rVV10 gives C16H8F6O6S2 (space group P-1, No. 2) (under an applied pressure of 1.5 GPa) (remark: doubtful) a directionally averaged hole effective mass (harmonic mean) of 2.272 m_e.
rigid-ion Morse (force field) gives Mg2ZrSnO6 (space group R3, No. 146) a second-order elastic constant C44 of 110.3 GPa, a Voigt-Reuss-Hill Poisson ratio ν_VRH of 0.274, a polycrystalline P-wave velocity of 7.823 km/s, a shear sound speed (polycrystalline) of 4.363 km/s and a Debye temperature from elastic constants of 641.1 K.
HSE06 predicts that Y2FeAu (space group P4/mmm, No. 123) ((001)-plane biaxial strain: -0.75%) has a calculated bandgap of 0.00 eV.
GFN1-xTB (tight binding) predicts that Pb3CdTe4 (space group R-3m, No. 166) (+2.4% (0001) biaxial strain, out-of-plane dimension fixed) has a total energy per atom referenced to zero strain of 16.39 meV per atom and an avg. in-plane stress (+ = tension) of 3.476 GPa.
r²SCAN gives W2MoSi5C8 (space group R3m, No. 160) a formation energy of 0.09 eV/atom.
r²SCAN gives ZrNi2Ge3 (space group I4/mmm) a mean density of states in a window of roughly ±0.4 eV centred on EF of 0.387 states/eV per atom.
SCAN predicts that VGe2 (vanadium digermanide) (space group Fddd, No. 70) has a mean density of states in a window of roughly ±0.2 eV centred on EF of 0.642 states/eV per atom.
N12 gives Ir4Mn (space group R-3m) (remark: not the ground state) a volume per atom of 13.5 Å^3/atom.
PET-OMat-S (machine-learned potential) gives In13C2 (space group R-3m, No. 166) a Hill shear modulus of 17.76 GPa, an E_VRH of 45.80 GPa, a second-order elastic constant C11 of 55.24 GPa, a second-order elastic constant C12 of 20.88 GPa, a second-order elastic constant C13 of 25.25 GPa and a second-order elastic constant C33 of 78.70 GPa.
r²SCAN predicts that Lu2AsTe (space group P63/mmc) (remark: without LO-TO splitting) has a highest optical phonon frequency at Γ of 204 1/cm.
AM05 predicts that NaLaTi2O6 (sodium lanthanum titanate) (space group P4/mmm, No. 123) has a calculated minimum direct energy gap of 2.093 eV.
MACE-MPA-0 (machine-learned potential) predicts that BaSrScSbO6 (space group R3, No. 146) has a formation energy of -2.83 eV/atom.
MACE-MPA-0 (machine-learned potential) gives SrAu3Ga (space group I4mm, No. 107) a second-order elastic constant C11 of 85.59 GPa, a second-order elastic constant C12 of 37.35 GPa, a second-order elastic constant C13 of 64.49 GPa, a second-order elastic constant C33 of 86.47 GPa and a second-order elastic constant C44 of -21.31 GPa.
TPSS gives ordered TiSi0.5Ge0.5O4 (space group I-4m2, No. 119) an electron effective mass of 3.46 m_e.
r²SCAN gives WRuCu (space group I4mm, No. 107) (+2% (110) biaxial strain, out-of-plane dimension fixed) a mean density of states in a window of roughly ±0.2 eV centred on EF of 0.974 states/eV per atom, a Fermi-surface average of vF of 2.042 10⁵ m/s and an avg. in-plane stress (+ = tension) of 11.02 GPa.
r²SCANh predicts that BeHgZn8Se6Te4 (space group C2) has a calculated bandgap of 1.91 eV.
PBEsol gives half-Heusler TiPtGe (space group F-43m) (+2.4% shear strain between [001] and [110]) a calculated minimum direct energy gap of 1.742 eV.
HSE06 predicts that UCo4Ga (space group F-43m) has a calculated bandgap of 0.00 eV.
PBEsol0 predicts that Ba4AsTe2Br (space group I4/mmm) has a calculated bandgap of 2.03 eV.
r²SCAN gives BaSrTiS4 (space group I4mm, No. 107) a formation energy of -2.04 eV/atom.
LDA gives Fe3Sn2Ge (space group P6/mmm, No. 191) (uud spin arrangement) a spin polarisation near the Fermi level of 7.61 % and a maximum spin magnetic moment on a single atom of 1.334 μB.
PBEsol predicts that Ni3In (space group P63/mmc, No. 194) has a bulk elastic modulus of 175 GPa.
PBEsol predicts that ordered Mg0.25Cd0.25Zn0.5O (space group Cmmm, No. 65) has an electron effective mass of 0.19 m_e.
PBEsol gives Ti3TaC3 (space group Cmcm, No. 63) ((010)-plane biaxial strain: -0.8%) a mean density of states in a window of roughly ±0.4 eV centred on EF of 0.350 states/eV per atom, a total energy per atom referenced to zero strain of 2.389 meV per atom and an avg. in-plane stress (+ = tension) of -4.332 GPa.
PET-OMat-S (machine-learned potential) gives Co4ZnIn3 (space group P4/mmm, No. 123) a lowest zone-centre optic mode frequency (negative when imaginary) of 75.90 1/cm.
PET-MAD-S 1.6 (machine-learned potential) gives SrCa2TeN4 (space group Pmn21, No. 31) a bulk elastic modulus of 78 GPa.
HSE06 gives K2ZrBr5Cl (space group I4mm, No. 107) (same cell size and shape as Rb2ZrBr5Cl) a mean NN distance of 2.852 Å and an average distance from the K site to its 12 nearest neighbors of 3.834 Å.
HSE06 gives MgV2O4 (space group R3m, No. 160) (remark: not the ground state) a calculated bandgap of 2.21 eV.
optB86b-vdW gives C16H22Br6F2As2Sn (space group P-1, No. 2) an electron effective mass of 1.71 m_e.
HSE06+D3 predicts that Kr (space group Fm-3m) has a calculated minimum direct energy gap of 8.646 eV and a median energy of optical transitions of 14.24 eV. Experiment gives Kr (solid, Fm-3m) a band gap of 11.6 eV (single crystal).
HSE06 predicts that ordered Hf0.2Zr0.6Ti0.2O2 (space group R3m, No. 160) (remark: doubtful: it includes the strain energy of another functional's geometry) has a formation energy of -3.47 eV/atom.
PET-OMat-S (machine-learned potential) gives SnSi2 (space group P6/mmm) (remark: doubtful: it relaxed to a cell whose proportions differ from the given one's by over 8%) a relative total energy (C2/m phase taken as zero) of 75.56 meV per atom.